DFT results

When a surface Al atom (bonded to 5 O, and to Br of the adsorbate; 1.6 Å below the adsorbate-free surface's top heavy atom) beside reacted HBr (split into Br (on Al) and H (on O)) on hydroxylated α-Al2O3(1-102), with 4.1 terminal OH and 4.1 bridging OH per nm² (coverage 0.82 per nm²) is calculated with PBEsol ΔSCF on r²SCAN+rVV10 geometries (remark: its lab check passed, but had no case like this; other products may be lower), the Al 2p3/2 binding energy shift relative to the substrate peak is 0.34 eV.
When an Al atom (bonded to 2 C and Cl, and to F of the surface) of intact adsorbed AlMe2Cl on fluorinated monoclinic HfO2(-111) with a surface F density of 18.3 × 10¹⁴ cm⁻² (0.76 nm⁻² coverage) is calculated with PBEsol ΔSCF on r²SCAN+rVV10 geometries (remark: not checked against measurements; the surface is metastable, as it has a lower form; a bond of the surface opens), the ΔE_B(Al 2p3/2) relative to gaseous Me2AlCl (reference Al bound to 2 C and Cl) is -0.81 eV.